{"formula": "amorphous In-Ga oxide (In:Ga = 3:1)", "case": "O atom (bonded to 2 In and 2 Ga at 1.91 to 2.27 Å), defect-free, quenched sample 1", "xc": "HSE06 on r²SCAN geometries", "remark": "such values missed their lab check; a learned potential made the glass", "¹⁷O NMR quadrupolar coupling parameter C_Q [MHz]": -2.26}
{"formula": "amorphous InGaZnO4", "case": "O atom (of a hydroxyl; neighbours Ga at 1.87 Å (which has 4 O), Zn at 2.09 Å (4 O), Zn at 2.09 Å (4 O); H at 1.000 Å; 1.0 Å from the defect) at interstitial H (charge +1; as a hydroxyl; nearest metals Ga at 2.5 Å, Zn at 2.5 Å, Zn at 2.5 Å, Zn at 2.6 Å and Ga at 3.0 Å)", "xc": "HSE06 on r²SCAN geometries", "remark": "such values missed their lab check; a learned potential made the glass", "¹⁷O NMR quadrupolar coupling parameter C_Q [MHz]": -5.02, "ηQ": 0.30}